| Formula | Space group | Case | Method | Remark | Result |
|---|---|---|---|---|---|
| gas-phase dissociative ionization e⁻ + AsMe2(SMe) → AsMe2 + SMe⁺ (rearranged) + 2 e⁻ | - | - | PBE0-D3(BJ)//ωB97X-D3(BJ) | not checked against measurements | thermochemical threshold energy at 0 K 10.59 eV |
| monoclinic ZrO₂ | P2₁/c, monoclinic | W_Zr, charge -1, spin 3/2, about C1 symmetry, nucleus: Zr with 7 O at 2.05 to 2.27 Å, 3.18 Å from the atom with the most spin | DD-PBE0 on HSE06 geometries | not checked against measurements | quadrupole coupling eQVzz/h of ⁹¹Zr -20.3 MHz |
| Co(CO)3(NO) adsorbed on Co/Si-terminated CoSi(100) precovered with 6.8 Cl per nm² | - | 1.17 nm² cell | optB88-vdW//rev-vdW-DF2 | a rough estimate, and no saddle; the path's top lies elsewhere | energy to press the molecule through the layer, relative to the gas 0.73 eV |
| cubic Y₂O₃ | - | Zn_Y, on the Y site with 6 O neighbours at a mean 2.28 Å, net spin 3 μB at charge +2 and 2 μB at charge +1, in a metastable form at charge +2 | HISS | the same atoms are lower as another defect; such values missed their lab check | vertical emission energy if radiative (electron capture at charge +2) 4.46 eV |
| C_O with added H near the a-Al₂O₃/a-InGaZnO₄ interface | - | 1.2 Å into the amorphous InGaZnO4 from interface 1 | HSE06 | one site in one model; its depth differs with its charge; this method missed its lab check | isotropic C-13 hyperfine coupling of the atom with the most spin (charge state 0) 74.9 MHz |
| amorphous In-Ga mixed oxide with a molar In-to-Ga ratio of 1:2 | - | Ga atom (neighbours O at 1.80, 1.81, 1.83 and 1.93 Å; nearest metal Ga at 2.82 Å; 2.68 Å from the defect) at an O vacancy (charge +2; the missing O was bonded to 2 Ga; nearest metals Ga at 1.9 Å, Ga at 2.7 Å, Ga at 2.8 Å, In at 2.8 Å and Ga at 3.1 Å) | r2SCAN ΔSCF | not checked against measurements; a learned potential made the glass; without the cell's charged background, about 0.2 eV higher per unit of positive charge | core-level Ga 2p binding-energy shift (relative to its element's mean in the defect-free film) 0.05 eV |
| monolayer MoS₂ capped with amorphous Al₂O₃ | - | Al atom (bonded to 3 O at 1.68 to 1.81 Å and 1 S at 2.41 Å; bonded to the added S; 2.0 Å into the amorphous Al2O3 from the interface) at S on O's site (charge +2; 0.6 Å into the amorphous Al2O3 from the interface) in a stack | PBEsol ΔSCF on HSE06+D3(BJ) geometries | atoms' shifts narrowly missed their lab check; one small model of the interface; includes a wider rearrangement of the stack; atoms move off their sites; the frozen core made Al's shifts 12% off in test molecules | core-level Al 2p binding-energy shift (relative to the same atom without the defect) 0.89 eV; initial-state part of the Al 2p shift (relative to the same atom without the defect) 1.31 eV; final-state (screening) part of the Al 2p shift (relative to the same atom without the defect) -0.42 eV |
| elementary step H₂O₂* → OOH* + H* on EtCp-covered Mo(110) (2.3 EtCp nm⁻²) | - | 1.75 nm² cell | rev-vdW-DF2 | this method missed its lab check on clean surfaces' barriers; any barrier to entering the layer is left out; only an estimate, as no saddle converged; the top lies below the separated reactants or products | energy of the transition state relative to the gas-phase reactant -0.59 eV |
| substitutional Be on the Ni site in amorphous Ni₆₀Nb₄₀ | - | mean over sites | PBEsol on r2SCAN geometries | not checked against measurements; a learned potential made the glass; some hops differ from the host atom's; only 2 sites gave a value; sites were chosen for an easy hop of the host's atom | binding energy to a neighbouring Ni vacancy (positive if they attract) -0.17 eV |
| clean TiN(100) | - | surface Ti atom (bonded to H and 5 N; 0.1 Å above the adsorbate-free surface's top heavy atom) beside the adsorbed product of the step BH3 → BH2* + H*, coverage 0.86 per nm² | RPBE ΔSCF on r2SCAN+rVV10 geometries | its lab check passed, but had no case like this; the product may have lower forms | core-level Ti 2p3/2 binding-energy shift (relative to the substrate's own line) 0.14 eV |
| interstitial Sn atom in hydrogenated amorphous silicon containing 10 at.% hydrogen | - | charge 0, mean over cells | PBEsol on r2SCAN geometries | not checked against measurements; a learned potential made the glass; a saddle is unconfirmed; a lower path may be missing; the glass settles at the lowest site, which raises the barrier | barrier to migrate 10 Å from its lowest site 2.28 eV |
| C | Fd-3m | S on C's site next to a vacancy of C, in its lowest form at each charge | HSE06 | - | lowest principal value of the elastic dipole (positive if it expands the crystal) (charge -2, Fermi level at the valence band top) -4.0 eV; middle principal value of the elastic dipole (positive if it expands the crystal) (charge -2, Fermi level at the valence band top) 21.2 eV; highest principal value of the elastic dipole (positive if it expands the crystal) (charge -2, Fermi level at the valence band top) 21.2 eV |